niobium nitride [#225], in compression along [111], other stresses relaxed | DFT (r2SCAN) (remark: in r2SCAN the structure is unstable, or nearly so, even before it's strained) | [1-10] lateral strain at a longitudinal compressive strain of 12%: 4.9 % | [1-10] lateral strain at a longitudinal compressive strain of 14%: 5.9 % | [1-10] lateral strain at a longitudinal compressive strain of 16%: 7.0 % | [1-10] lateral strain at a longitudinal compressive strain of 17.3%: 7.8 % | [1-10] lateral strain at a longitudinal compressive strain of 18%: 8.2 % | [1-10] lateral strain at a longitudinal compressive strain of 19%: 8.8 %
molybdenum [#229], ordered alloy with Y substituting for 1 of 16 Mo atoms, neutral Mo15Y cell of symmetry Pm-3m, in tension along [100], other stresses relaxed | DFT (r2SCAN) | lateral strain ε_lat parallel to [010] at 1% axial extension: -0.2 % | lateral strain ε_lat parallel to [010] at 2.5% axial extension: -0.6 % | lateral strain ε_lat parallel to [010] at 5% axial extension: -1.2 % | lateral strain ε_lat parallel to [010] at 7.5% axial extension: -1.8 % | lateral strain ε_lat parallel to [010] at 10% axial extension: -2.5 % | lateral strain ε_lat parallel to [010] at 12.5% axial extension: -3.2 %
Cu [Fm-3m], ordered alloy with Mn on 1 of 16 Cu sites, neutral Cu15Mn cell of symmetry Im-3m, in tension along [110], other stresses relaxed | DFT (r2SCAN) | transverse strain ε⊥ orthogonal to [001] and the load under an applied tensile strain of 1%: 0.2 % | transverse strain ε⊥ orthogonal to [001] and the load under an applied tensile strain of 2.5%: 0.4 % | transverse strain ε⊥ orthogonal to [001] and the load under an applied tensile strain of 5%: 1.0 % | transverse strain ε⊥ orthogonal to [001] and the load under an applied tensile strain of 6.2%: 1.3 % | transverse strain ε⊥ orthogonal to [001] and the load under an applied tensile strain of 6.9%: 1.6 % | transverse strain ε⊥ orthogonal to [001] and the load under an applied tensile strain of 7.5%: 1.8 %
niobium [#229], in tension along [111], other stresses relaxed | DFT (r2SCAN) | transverse strain ε⊥ orthogonal to [1-10] and the load under an applied tensile strain of 1%: -0.5 % | transverse strain ε⊥ orthogonal to [1-10] and the load under an applied tensile strain of 2.5%: -1.1 % | transverse strain ε⊥ orthogonal to [1-10] and the load under an applied tensile strain of 3.8%: -1.7 % | transverse strain ε⊥ orthogonal to [1-10] and the load under an applied tensile strain of 4.4%: -1.9 % | transverse strain ε⊥ orthogonal to [1-10] and the load under an applied tensile strain of 5%: -2.2 % | transverse strain ε⊥ orthogonal to [1-10] and the load under an applied tensile strain of 7.5%: -3.2 %
cadmium selenide [#216], in tension along [100], other stresses relaxed | DFT (r2SCAN) | transverse strain ε⊥ orthogonal to [010] and the load under an applied tensile strain of 1%: -0.4 % | transverse strain ε⊥ orthogonal to [010] and the load under an applied tensile strain of 2.5%: -1.1 % | transverse strain ε⊥ orthogonal to [010] and the load under an applied tensile strain of 5%: -2.1 % | transverse strain ε⊥ orthogonal to [010] and the load under an applied tensile strain of 7.5%: -3.0 % | transverse strain ε⊥ orthogonal to [010] and the load under an applied tensile strain of 10%: -4.0 % | transverse strain ε⊥ orthogonal to [010] and the load under an applied tensile strain of 12.5%: -4.9 %
pentatungsten trisilicide [#140], W5Si3-type structure, in tension along [100], other stresses relaxed | DFT (r2SCAN) | lateral strain ε_lat parallel to [010] at 15% axial extension: -4.4 % | lateral strain ε_lat parallel to [010] at 17.5% axial extension: -5.1 % | lateral strain ε_lat parallel to [010] at 20% axial extension: -5.7 % | lateral strain ε_lat parallel to [010] at 22.5% axial extension: -6.4 % | lateral strain ε_lat parallel to [010] at 25% axial extension: -7.0 %
ruthenium [#194], ordered alloy with S substituting for 1 of 16 Ru atoms, neutral Ru15S cell of symmetry Pm, in tension along [0001], other stresses relaxed | DFT (r2SCAN) (remark: the cell distorts with no load, and only one orientation of that was followed) | transverse strain ε⊥ orthogonal to [2-1-10] and the load under an applied tensile strain of 10%: -2.4 % | transverse strain ε⊥ orthogonal to [2-1-10] and the load under an applied tensile strain of 12.5%: -3.0 %
germanium telluride [#160], polar rhombohedral structure, in compression along [2-1-10], other stresses relaxed | DFT (r2SCAN) | [01-10] lateral strain at a longitudinal compressive strain of 12%: 8.1 %
platinum [#225], in tension along [111], other stresses relaxed | DFT (r2SCAN) (remark: a lower, probably false magnetic state was set aside) | lateral strain ε_lat parallel to [1-10] at 1% axial extension: -0.4 % | lateral strain ε_lat parallel to [1-10] at 2.5% axial extension: -0.9 %
NbAl3 [I4/mmm], D022 structure, in tension along [111], other stresses relaxed | DFT (r2SCAN) (remark: past the first instability in r2SCAN) | transverse strain ε⊥ orthogonal to [1-10] and the load under an applied tensile strain of 15%: -2.9 % | transverse strain ε⊥ orthogonal to [1-10] and the load under an applied tensile strain of 17.5%: -3.5 % | transverse strain ε⊥ orthogonal to [1-10] and the load under an applied tensile strain of 20%: -4.1 % | transverse strain ε⊥ orthogonal to [1-10] and the load under an applied tensile strain of 22.5%: -4.8 % | transverse strain ε⊥ orthogonal to [1-10] and the load under an applied tensile strain of 25%: -5.3 % | transverse strain ε⊥ orthogonal to [1-10] and the load under an applied tensile strain of 27.5%: -6.1 %
iron monoaluminide [#221], in tension along [111], other stresses relaxed | DFT (r2SCAN) (remark: a lower, probably false magnetic state was set aside; run without spin, though a magnetic state lies lower at the highest stress) | lateral strain ε_lat parallel to [1-10] at 15% axial extension: -2.8 %
InP [F-43m], ordered alloy with Be on 1 of 8 In sites, neutral In7BeP8 cell of symmetry F-43m, in tension along [111], other stresses relaxed | DFT (r2SCAN) | transverse strain ε⊥ orthogonal to [1-10] and the load under an applied tensile strain of 12.5%: -2.3 % | transverse strain ε⊥ orthogonal to [1-10] and the load under an applied tensile strain of 15%: -2.6 % | transverse strain ε⊥ orthogonal to [1-10] and the load under an applied tensile strain of 17.5%: -2.7 % | transverse strain ε⊥ orthogonal to [1-10] and the load under an applied tensile strain of 18.9%: -2.7 % | transverse strain ε⊥ orthogonal to [1-10] and the load under an applied tensile strain of 19.5%: -2.7 % | transverse strain ε⊥ orthogonal to [1-10] and the load under an applied tensile strain of 20%: -2.6 %
CdTe [F-43m], in compression along [111], other stresses relaxed | DFT (r2SCAN) | [1-10] lateral strain at a longitudinal compressive strain of 0.8%: 0.2 % | [1-10] lateral strain at a longitudinal compressive strain of 2%: 0.6 % | [1-10] lateral strain at a longitudinal compressive strain of 4%: 1.2 % | [1-10] lateral strain at a longitudinal compressive strain of 6%: 1.8 % | [1-10] lateral strain at a longitudinal compressive strain of 8%: 2.4 % | [1-10] lateral strain at a longitudinal compressive strain of 10%: 3.1 %